Calculated properties

| compound | space group | system | theory | remark | surface energy per unit area [J/m^2] |
|---|---|---|---|---|---|
| Ca4BiTe2I(100) | #139 | 6.3 Å film | LDA | doubtful: it includes the strain energy of another functional's geometry | 0.42 |
| Ti2CrCN2(010) | #71 | 8.3 Å film | MS-B86bl | doubtful: it includes the strain energy of another functional's geometry | 1.37 |
| Sr2MgPt2Sn3(010) | #8 | 4.4 Å film | PBEsol | - | 0.93 |
| InGa2N2As(100) | #44 | 6.9 Å film | MS-B86bl | doubtful: it includes the strain energy of another functional's geometry | 0.48 |
| Au6Cu5In(001) | #10 | 6.6 Å film | PET-OMat-S (machine-learned potential) | - | 1.04 |
| Pd6AuZn2 | Fmmm | (001) surface, 12.0 Å film | PBEsol | - | 1.80 |
| CaV2O6(001) | #15 | 5.6 Å film | PBEsol | - | 0.44 |
| alpha′-Ag3In(311) | - | 7.5 Å film | PBEsol | - | 1.01 |